Calculated properties

crystal & case & functional & remark & relative energy (polar Pca2_1 phase = 0) [meV per formula unit] \\
\hline
tetragonal (P42/nmc) ZrO2 with C on 1.56% of the anion sites and compensating vacancies on 1.56% of the O sites & stress-free, Zr32CO62 cell & r2SCAN+rVV10 & this method missed its lab check & 2.4 \\
nonpolar orthorhombic Pbcn polymorph of HfO$_2$ at cation fractions of 3.12% Sr and 6.25% Ta & zero external stress, random alloy modelled by one Hf$_{29}$Ta$_2$SrO$_{64}$ SQS & r2SCAN & not checked against measurements & 13.8 \\
monoclinic (P21/c) Hf0.75Zr0.25O2 with Al on 12.5% of the cation sites and compensating vacancies on 3.12% of the O sites & stress-free, one quasi-random Hf21Zr7Al4O62 cell & r2SCAN & not checked against measurements & -61.3 \\
antipolar o-ZrO$_2$ (Pbca) containing 3.12% Y and 3.12% Gd on a cation basis plus compensating V_O on 1.56% of the O sublattice & zero external stress, random alloy modelled by one Zr$_{30}$YGdO$_{63}$ SQS & PBEsol & not checked against measurements & -6.5 \\
nonpolar orthorhombic Pbcn polymorph of HfO$_2$ at cation fractions of 12.5% Al and 6.25% W & zero external stress, random alloy modelled by one Hf$_{26}$Al$_4$W$_2$O$_{64}$ SQS & PBEsol & not checked against measurements & -22.2 \\
Mg-substituted Pbca Hf$_{0.75}$Zr$_{0.25}$O$_2$ (antipolar orthorhombic), Mg/(all cations) = 3.12%, compensating O vacancy site fraction = 1.56% & zero external stress, random alloy modelled by one Hf$_{23}$Zr$_8$MgO$_{63}$ SQS & LDA & not checked against measurements & -16.2 \\
nonpolar orthorhombic Pbcn Hf$_{0.5}$Zr$_{0.5}$O$_2$ co-doped with 3.12% Sc on the cation sublattice and 1.56% F on the anion sublattice & zero external stress, random alloy modelled by one Zr$_{16}$Hf$_{15}$ScO$_{63}$F SQS & HSE06 on r2SCAN+rVV10 geometries & not checked against measurements & 23.5 \\
Ho-substituted Pbca ZrO$_2$ (antipolar orthorhombic), Ho/(all cations) = 12.5%, compensating O vacancy site fraction = 3.12% & zero external stress, random alloy modelled by one Zr$_{28}$Ho$_4$O$_{62}$ SQS & PBEsol & not checked against measurements; a more distorted form of the stress-free polar phase is lower & -14.8 \\
monoclinic (P21/c) HfO2 with Y on 12.5% of the cation sites and W on 6.25% of the cation sites & stress-free, one quasi-random Hf26Y4W2O64 cell & PBEsol & not checked against measurements & -52.7 \\
tetragonal (P42/nmc) ZrO2 with La on 6.25% of the cation sites and F on 3.12% of the anion sites & stress-free, one quasi-random Zr30La2O62F2 cell & HSE06 on r2SCAN+rVV10 geometries & the same calculation in r2SCAN+rVV10 missed its lab check & 22.6 \\
P21/c Hf$_{0.5}$Zr$_{0.5}$O$_2$ with 18.8% of the cations replaced by Cr, charge-balanced by O vacancies at 4.69% site concentration & zero external stress, random alloy modelled by one Hf$_{13}$Zr$_{13}$Cr$_6$O$_{61}$ SQS & LDA & not checked against measurements & -28.1 \\
orthorhombic antipolar Hf$_{0.5}$Zr$_{0.5}$O$_2$ (space group No. 61, Pbca) containing germanium on 3.12% and titanium on 3.12% of its cation sites & zero external stress, random alloy modelled by one Hf$_{15}$Zr$_{15}$GeTiO$_{64}$ SQS & PBEsol & not checked against measurements & -3.0 \\
monoclinic (P21/c) HfO2 with Gd on 12.5% of the cation sites, Si on 6.25% of the cation sites and compensating vacancies on 3.12% of the O sites & stress-free, one quasi-random Hf26Gd4Si2O62 cell & r2SCAN & not checked against measurements; the polar phase is strongly distorted & -14.5 \\
monoclinic HfO$_2$, space group P21/c, with Ba on 3.12% and Nb on 6.25% of cation sites & zero external stress, random alloy modelled by one Hf$_{29}$Nb$_2$BaO$_{64}$ SQS & r2SCAN & not checked against measurements & -50.9 \\
tetragonal (P42/nmc) HfO$_2$ co-doped with 3.12 at.% Mg and 6.25 at.% Nb (cation basis) & zero external stress, random alloy modelled by one Hf$_{29}$Nb$_2$MgO$_{64}$ SQS & HSE06 on r2SCAN+rVV10 geometries & the same calculation in r2SCAN+rVV10 missed its lab check & 56.0 \\
monoclinic (P21/c) HfO2 with Al on 9.38% of the cation sites and V on 9.38% of the cation sites & stress-free, one quasi-random Hf26Al3V3O64 cell & r2SCAN+rVV10 & not checked against measurements & -51.8 \\